Computed values

compound & space group & functional & result \\
\hline
C12H24Br2N6S3Zn & R3 & r2SCAN+rVV10 & theoretical Eg^dir 4.44 eV \\
Tl2VF6 & Immm & r2SCAN+U shifted to the HSE06 gap & static refractive index n(0) 1.72; high-frequency dielectric constant ε∞ 2.96; real refractive index (589 nm) 1.75; zero-frequency electronic birefringence Δn(0) 0.030; birefringence Δn at 589 nm 0.033; Abbe's number 37 \\
Ca2MgZn4Ge3 & P-4m2 & r²SCAN & shear modulus G 43.7 GPa; Young's modulus 107 GPa; Poisson's ratio σ 0.22; volumetric mass density 5.03 g cm⁻³; bulk modulus of elasticity 64.4 GPa; universal elastic anisotropy (AU) 0.08 \\
Er2ReC2 & Pnma & r²SCAN & ε2 at 3 eV excluding the intraband (Drude) term 12; ε2 at 5 eV excluding the intraband (Drude) term 6.7 \\
C5H8N4O2 & Pca21 & HSE & theoretical Eg^dir 6.40 eV; theoretical band gap including spin-orbit coupling 6.40 eV \\
NaCa2SbO & P4/mmm & r²SCAN & distance between the nearest sodium and oxygen atoms 2.33 Å; distance between the nearest calcium and oxygen atoms 2.39 Å; distance between the nearest calcium and antimony atoms 3.33 Å \\
RuRh2Pt2 & Immm & r²SCAN & average net Bader charge per Ru atom 0.27 e; average net Bader charge per Rh atom 0.06 e; average net Bader charge per Pt atom -0.19 e \\
Ag4CoF7 & P-1 & r2SCAN+U & formation enthalpy -1.49 eV atom⁻¹ \\